First-principles data

| formula | case | method | remark | EB(Zn 2p3/2) (adsorbate-free surface E_vac = 0, calibrated to one experimental line) [eV] |
|---|---|---|---|---|
| ZnO(0001) (wurtzite, hydroxylated, 5.6 bridging OH/nm²) | surface Zn atom (bonded to 4 O, and to O of the adsorbate; 1.1 Å below the adsorbate-free surface's top heavy atom) beside the adsorbed product of the step OH* + H2O2 → OOH* + H2O, coverage 0.92 per nm² | HSE06 ΔSCF on r2SCAN+rVV10 geometries | the slab has an unscreened polarization field; the slab's own field lowers the top's lines by roughly 0.2 eV against the substrate's; its calibration, in a metal, may not carry over; the product may have lower forms | 1024.42 |